Within r²SCAN+U, double perovskite RuCoLa₂O₆ is found to have a volume of 12.5 Å³ per atom.

Within DFT (r2SCAN), SnCoFeTi (space group R-3m) is found to have a net moment of 0.00 μB per atom.

Within DFT (r2SCAN), RhAu₂LiO₄ (space group P2/m) is found to have an energy of formation of -0.82 eV per atom.

PbBa₂Li₄O₆ (space group P2₁/m) was studied in DFT (r2SCAN), where its net moment equals 0.00 μB per atom.

Within DFT (r2SCAN), InGdCl₆ (space group R-3) is found to have a shear modulus of 16 GPa and a Young's modulus of 39 GPa.

Within r²SCAN+rVV10, SrBiO2Br (space group I4mm) is found to have a net moment of 0.00 μB per atom.

Mg4MnO5 (space group I4/m) was studied in DFT (r2SCAN), where its net moment equals 0.00 μB per atom.

YLaN₂ (space group R-3m) was studied in DFT (r2SCAN), where its net moment equals 0.00 μB per atom.